Simulation summary

[DFT (r2SCAN)] LiMgCoNiGe₂ [#25]: density = 5.33 g/cm^3, E_compound − E_competing phases = 17 meV atom⁻¹, cohesive energy of the solid = 3.69 eV/atom, density of states at the Fermi energy = 0.34 per eV per atom
[DFT (r2SCAN)] Li₂Nb₃N₄ [#166]: net magnetization = 0.00 μ_B/atom
[DFT (r2SCAN)] delafossite AuAlO₂ [#166], temperature: 300: phonon thermal conductivity κph in the direction where it is highest, from the Boltzmann equation with r2SCAN at 300 K = 40.69 W/(m·K), average LTC at 300 K excluding isotope scattering, from r2SCAN Boltzmann transport calculations = 38.91 W/(m·K), relative weight of four-phonon processes in the scattering of heat-conducting phonons at 300 K (r2SCAN Boltzmann transport) = 12.0 %, phonon mean-free-path at a normalised accumulated thermal conductivity of 0.5 at 300 K (Peierls–Boltzmann equation, r²SCAN) = 47.6 nm, lattice contribution to the thermal conductivity along a at 300 K (Boltzmann transport, r2SCAN functional) = 40.69 W/(m·K), b-axis lattice thermal conductivity at 300 K from the Boltzmann transport equation with r2SCAN = 40.69 W/(m·K)
[r2SCAN+rVV10] Cd2In6Sn2AsP9 [P1]: ΔHf = -0.27 eV/atom
[DFT (r2SCAN)] ordered CoGa₀.₅Al₀.₅ [#225]: density = 7.74 g/cm^3, E_compound − E_competing phases = 2 meV atom⁻¹, cohesive energy of the solid = 4.33 eV/atom, density of states at the Fermi energy = 0.21 per eV per atom
[r2SCAN+rVV10] Cs₂BiSb [#14]: bulk modulus = 14 GPa
[hybrid DFT (HSE06)] Sc2HfO5 [C2/c]: theoretical minimum vertical gap between the valence and conduction bands = 5.96 eV, bandgap calculated with spin–orbit coupling (SOC) = 5.84 eV
[DFT (r2SCAN)] V4C3 [Cmmm]: 300 K resistivity of 8-nm-wide square nanowires from r2SCAN, corrected for spin-orbit interaction where applicable = 26.9 micro-ohm cm, electron mean free time in the Drude model at 300 K = 10.6 fs, electrical resistivity due to phonon scattering at 77 K in the Ziman approximation, using r2SCAN with any correction for spin-orbit interaction = 1.86 micro-ohm cm, Drude plasma frequency calculated with r2SCAN = 3.95 eV, r2SCAN phonon-limited temperature coefficient of resistivity α at 300 K with any correction for spin-orbit coupling = 0.463 % per K, maximum-to-minimum directional resistivity ratio from r2SCAN with any spin-orbit coupling correction = 2.22
[DFT (r2SCAN)] Ni₄BeSi [#123]: cell volume per atom = 9.8 Å³ per atom
[DFT (r2SCAN)] Nb₂FeOsSb₂ [#115]: cell volume per atom = 18.7 Å³ per atom
[DFT (r2SCAN)] ordered PdI₁.₅Br₀.₅ [#81]: ΔHf = -0.30 eV/atom
[DFT (r2SCAN)] Bi₄O₄TeCl₂ [#139]: bulk modulus = 59 GPa
[r2SCAN, from the elastic constants] AlSiCN [#156]: polycrystalline P-wave velocity VP = 11.47 km/s, transverse elastic wave velocity vt of the polycrystalline material = 6.97 km/s, Debye temperature θD calculated from elastic constants = 1047 K
[DFT (r2SCAN)] La₃Pd₂O₆ [#139]: density = 7.44 g/cm^3, E_compound − E_competing phases = 86 meV atom⁻¹, cohesive energy of the solid = 6.01 eV/atom, density of states at the Fermi energy = 0.14 per eV per atom
[DFT (r2SCAN)] CoNi₂Ga₂Ge [#63]: density = 7.83 g/cm^3, E_compound − E_competing phases = 16 meV atom⁻¹, cohesive energy of the solid = 4.23 eV/atom, density of states at the Fermi energy = 0.34 per eV per atom
[DFT (r2SCAN)] Nb₂TcSe [#129]: E_compound − E_competing phases = 201 meV atom⁻¹
[Boltzmann equation in the hybrid HSE06, with Ge's mass set to 18] Be₃GeS₅ [#20], temperature: 300, grain: 20, mass of: Ge, mass: 18.0: direction-averaged κL (20 nm grains, 300 K, HSE06 phonon BTE, one element's mass modified) = 6.32 W/(m·K)
[DFT (r2SCAN)] ordered Hf₀.₅Ti₀.₅O₂ [#2]: net magnetization = 0.00 μ_B/atom
[DFT (r2SCAN)] LuYO₂(O₂) [#8]: net magnetization = 0.00 μ_B/atom
[r2SCAN+rVV10] Ag₇TlSe [#139]: net magnetization = 0.00 μ_B/atom
[r2SCAN, for the best-conducting or the mean polarisation] Cu₁₂MgAl₃S₁₅Cl [#160]: ħω_p of the lowest plasmon (most conductive polarisation or polarisation average) = 1.93 eV
[DFT (r2SCAN)] Sr₃Hg₃Sb₄ [#11]: theoretical bandgap energy = 0.00 eV
[DFT (r2SCAN)] ZnGa₅O₈ [#216]: cell volume per atom = 10.6 Å³ per atom
[r2SCAN+rVV10] Ga₃AsSe₃ [#160]: net magnetization = 0.00 μ_B/atom